Calculated properties

| Crystal | Symmetry | Method | Result |
|---|---|---|---|
| YZr3C2S2 | P3m1 | r²SCAN | Y 4d contribution to N(E_F) in states per eV per Y atom 0.59; Zr 4d contribution to N(E_F) in states per eV per Zr atom 0.66; C 2p contribution to N(E_F) in states per eV per C atom 0.066; S 3p contribution to N(E_F) in states per eV per S atom 0.051 |
| V6SiC3 | P21/m | r²SCAN | imaginary part of the dielectric constant due to interband transitions at 3 eV 14; imaginary part of the dielectric constant due to interband transitions at 5 eV 12 |